DFT results

| compound | system | functional | remark | arithmetic mean of the H-N ICOHP over added H atoms bonded to 1 N [eV] | ICOBI_avg (H–N) for added H with 1 H–N bonds |
|---|---|---|---|---|---|
| aminated m-HfO2(001) surface with 3.8 bridging NH2 and 3.8 bridging OH groups per nm², following uptake of 3.8 HF molecules per nm² | 1.05 nm² cell | r2SCAN+rVV10 | a rebuilt layer, which a real surface needn't reach; from a provisional projection; the starting surface has a lower form | -8.86 | 0.85 |